Formula  Symmetry  Case  Functional  Remark  Result
anatase TiO$_2$  -  Co at the Ti position, charge 0, spin 1/2, about C2v symmetry, nucleus: Ti with 6 O at 1.92 to 2.00 Å, 3.03 Å from the atom with the most spin, mean of 2 alike  PBEsol on HSE06 geometries  hardly checked against measurements for such a metal; a lower, rearranged state exists  isotropic ⁴⁷Ti hyperfine coupling a -2.96 MHz; axial ⁴⁷Ti hyperfine coupling b (A∥ = a + 2b) -0.36 MHz
MgO  Fm-3m  Li on Mg's site next to Ti on Mg's site, charge 0, spin 1/2, about Cs symmetry, nucleus: Ti with 6 O at 1.97 to 2.13 Å, part of the defect and with the most spin  PBEsol on HSE06 geometries  transition-metal guests' couplings missed their lab check; much of the isotropic part may be the PAW potential's error; the orbital term is left out, and may be large  isotropic ⁴⁷Ti hyperfine coupling a 35.1 MHz
ferroelectric orthorhombic HfO$_2$  -  pair made of a H interstitial and Ti at the Hf position, charge -3, spin 1, about C1 symmetry, nucleus: Ti with 7 O at 2.18 to 2.41 Å, part of the defect and with the most spin  PBEsol on HSE06 geometries  transition-metal guests' couplings missed their lab check; much of the isotropic part may be the PAW potential's error; the electron may be partly the host's own; the orbital term is left out, and may be large  isotropic ⁴⁷Ti hyperfine coupling a 29.8 MHz